When gaseous Al(NH2)2 (name: diamidoaluminium) is calculated with binary-encounter-Bethe (BEB) theory on Hartree-Fock orbitals with an ωB97M-V threshold (remark: not checked against measurements), the total electron-impact ionization cross section Q_ion(8 eV) is 0.0863 Å², the total electron-impact ionization cross section Q_ion(10 eV) is 0.500 Å², the total electron-impact ionization cross section Q_ion(12 eV) is 1.14 Å², the total electron-impact ionization cross section Q_ion(15 eV) is 2.17 Å², the total electron-impact ionization cross section Q_ion(20 eV) is 3.94 Å² and the total electron-impact ionization cross section Q_ion(30 eV) is 6.33 Å².

We ran binary-encounter-Bethe (BEB) theory on Hartree-Fock orbitals with an ωB97M-V threshold on gaseous ZrCpCl (name: chloro(cyclopentadienyl)zirconium) (remark: not checked against measurements; Hartree-Fock's electronic state may differ from DFT's) and found that its total electron-impact ionization cross section Q_ion(8 eV) is 0.450 Å², its total electron-impact ionization cross section Q_ion(10 eV) is 1.15 Å², its total electron-impact ionization cross section Q_ion(12 eV) is 2.36 Å², its total electron-impact ionization cross section Q_ion(15 eV) is 4.71 Å², its total electron-impact ionization cross section Q_ion(20 eV) is 8.71 Å² and its total electron-impact ionization cross section Q_ion(30 eV) is 14.0 Å².

We ran binary-encounter-Bethe (BEB) theory on Hartree-Fock orbitals with an ωB97M-V threshold on gaseous CrCp (name: (cyclopentadienyl)chromium) (remark: not checked against measurements; Hartree-Fock's electronic state may differ from DFT's) and found that its total electron-impact ionization cross section Q_ion(8 eV) is 0.560 Å², its total electron-impact ionization cross section Q_ion(10 eV) is 1.52 Å², its total electron-impact ionization cross section Q_ion(12 eV) is 2.66 Å², its total electron-impact ionization cross section Q_ion(15 eV) is 4.08 Å², its total electron-impact ionization cross section Q_ion(20 eV) is 6.80 Å² and its total electron-impact ionization cross section Q_ion(30 eV) is 10.7 Å².

We ran binary-encounter-Bethe (BEB) theory on Hartree-Fock orbitals with an ωB97M-V threshold on gaseous GaHMe (name: hydrido(methyl)gallium) (remark: not checked against measurements) and found that its total electron-impact ionization cross section Q_ion(8 eV) is 0.101 Å², its total electron-impact ionization cross section Q_ion(10 eV) is 0.456 Å², its total electron-impact ionization cross section Q_ion(12 eV) is 0.893 Å², its total electron-impact ionization cross section Q_ion(15 eV) is 1.62 Å², its total electron-impact ionization cross section Q_ion(20 eV) is 3.26 Å² and its total electron-impact ionization cross section Q_ion(30 eV) is 5.24 Å².

When gaseous BCl(NMe2) (name: chloro(dimethylamido)boron) is calculated with binary-encounter-Bethe (BEB) theory on Hartree-Fock orbitals with an ωB97M-V threshold (remark: not checked against measurements), the total electron-impact ionization cross section Q_ion(8 eV) is 0.0354 Å², the total electron-impact ionization cross section Q_ion(10 eV) is 0.309 Å², the total electron-impact ionization cross section Q_ion(12 eV) is 0.696 Å², the total electron-impact ionization cross section Q_ion(15 eV) is 1.69 Å², the total electron-impact ionization cross section Q_ion(20 eV) is 4.29 Å² and the total electron-impact ionization cross section Q_ion(30 eV) is 8.26 Å².

We ran binary-encounter-Bethe (BEB) theory on Hartree-Fock orbitals with an ωB97M-V threshold on gaseous InMe2(OPh) (name: dimethyl(phenoxo)indium) (remark: not checked against measurements) and found that its total electron-impact ionization cross section Q_ion(8 eV) is 0.0808 Å², its total electron-impact ionization cross section Q_ion(10 eV) is 0.786 Å², its total electron-impact ionization cross section Q_ion(12 eV) is 1.82 Å², its total electron-impact ionization cross section Q_ion(15 eV) is 3.91 Å², its total electron-impact ionization cross section Q_ion(20 eV) is 8.81 Å² and its total electron-impact ionization cross section Q_ion(30 eV) is 16.0 Å².

We ran binary-encounter-Bethe (BEB) theory on Hartree-Fock orbitals with an ωB97M-V threshold on gaseous Fe(O2CH) (name: (formato)iron) (remark: not checked against measurements; Hartree-Fock's electronic state may differ from DFT's; a ground state's spin is unsure) and found that its total electron-impact ionization cross section Q_ion(8 eV) is 0.0955 Å², its total electron-impact ionization cross section Q_ion(10 eV) is 0.491 Å², its total electron-impact ionization cross section Q_ion(12 eV) is 0.826 Å², its total electron-impact ionization cross section Q_ion(15 eV) is 1.46 Å², its total electron-impact ionization cross section Q_ion(20 eV) is 2.69 Å² and its total electron-impact ionization cross section Q_ion(30 eV) is 4.80 Å².

When gaseous Mo(NtBu)H (name: (tert-butylimido)hydridomolybdenum) is calculated with binary-encounter-Bethe (BEB) theory on Hartree-Fock orbitals with an ωB97M-V threshold (remark: not checked against measurements; Hartree-Fock's electronic state may differ from DFT's), the total electron-impact ionization cross section Q_ion(8 eV) is 0.0742 Å², the total electron-impact ionization cross section Q_ion(10 eV) is 0.448 Å², the total electron-impact ionization cross section Q_ion(12 eV) is 1.18 Å², the total electron-impact ionization cross section Q_ion(15 eV) is 2.98 Å², the total electron-impact ionization cross section Q_ion(20 eV) is 6.89 Å² and the total electron-impact ionization cross section Q_ion(30 eV) is 12.4 Å².